Computed values

Formula  Space group  Case  Theory  Remark  Tensile surface stress τ averaged over in-plane directions [N/m]
B20 PtGa  -  (110) surface plane, Ga-terminated, with PtGa beneath  r²SCAN  -  2.4
ErSF  P4/nmm, No. 129  (001) surface plane, S-terminated, with Er beneath  r²SCAN  4f levels left out  3.5
DyAuAl  Pnma  (101) surface, ending in Dy2Au over Al  r²SCAN  -  0.2
Y2Ni3Si5  Ibam  (101) surface, ending in Ni over Si  r²SCAN  -  1.5
L21 Ni2MnGa  -  (100) surface plane, terminated by half a plane of MnGa, with 2 Ni beneath  r²SCAN  -  3.3
Mg5Zn2  C2/c, No. 15  (001) surface plane, Mg-terminated, with Zn beneath  r²SCAN  -  0.1
CrB4  Immm, No. 71  (001) surface plane, terminated by 2 B, with Cr beneath  r²SCAN  -  5.4
CeIr2Ge2  P4/nmm  (112) surface, ending in IrGe over Ce2Ir2Ge2  r²SCAN  -  2.7
KAs4O6(N3)  P6/mmm, No. 191  (0001) surface plane, terminated by half a plane of K, with 3 O beneath  r²SCAN  -  -0.5
CsCl-type YbCd  -  (110) surface plane, YbCd-terminated, with YbCd beneath  r²SCAN  -  0.3
TiNb3S6  P6322, No. 182  (10-10) surface plane, terminated by half a plane of Nb2S4, with TiNb2S4 beneath  r²SCAN  -  1.3
LaNiP  P63/mmc  (10-10) surface, ending in half a plane of La over NiP  r²SCAN  -  -0.8
Pr4N2Te3  Pnma  (011) surface, ending in Te over Pr  r²SCAN+rVV10  4f levels left out  -0.1
HgCdS2  Pna21, No. 33  (010) surface plane, HgCdS2-terminated, with HgCdS2 beneath  r²SCAN+rVV10  -  0.3
Mo3S3I  R-3, No. 148  (01-12) surface plane, terminated by I (out of MoI), with S, Mo (out of MoI) and Mo beneath  r²SCAN  -  -0.1
Y2SnSe4  C2/m, No. 12  (20-1) surface plane, Se-terminated, with Y beneath  r²SCAN+rVV10  -  0.6
Cu2FeSiS4  Pmn21  (110) surface, ending in FeS over CuS  r²SCAN  -  -0.2
BaFe2P2  I4/mmm, No. 139  (103) surface plane, Fe-terminated, with P beneath  r²SCAN  -  0.2
Hg3CdSe4  Pmn21, No. 31  (110) surface plane, CdSe-terminated, with HgSe beneath  r²SCAN+rVV10  -  0.3
DyFe4Al8  I4/mmm, No. 139  (110) surface plane, terminated by half a plane of Fe, with 2 Al beneath  r²SCAN  -  0.7
Y3Pd4  R-3, No. 148  (11-20) surface plane, terminated by half a plane of Pd, with Y beneath  r²SCAN  -  1.0
CaAuGa  Pnma  (100) surface, ending in Ca over Ga  r²SCAN  -  0.5
CoP  Pnma  (001) surface, ending in P over Co  r²SCAN  -  2.4
NaCl-type GdTe  -  (111) surface plane, terminated by half a plane of Te, with Gd beneath  r²SCAN+rVV10  -  1.3